Formula, Symmetry, System, Method, Result
Ag₅Pt, P3̄m1, -, DFT (PBEsol), formation energy -0.01 eV/atom
AuCuIn, F4̄3m, keeping the AuAgIn lattice, DFT (PBEsol), mean distance to the nearest neighbour 2.759 Å; mean distance from the Cu site to its 4 nearest neighbours 2.759 Å
Bi₃Ca₂Mg₄Sb, Cm, -, PET-MAD-S 1.6+D3(BJ) (machine-learned potential), lowest optical phonon at the zone centre (negative if imaginary) 42.41 cm⁻¹
γ-trisilicon tetranitride, Fd3̄m, biaxially strained by -0.75% in the (001) plane, DFT (r2SCAN), "energy relative to the unstrained cell 1.842 meV/atom; mean in-plane stress, positive in tension -4.832 GPa"